[r2SCAN+rVV10] Bi2 Cs1 Sb3 Ti3 (P63/mmc): total magnetic moment per atom = 0.00 μB per atom
[r2SCAN+rVV10] Bi1 Cl6 Y1 (R-3): ΔEf = -1.94 eV atom⁻¹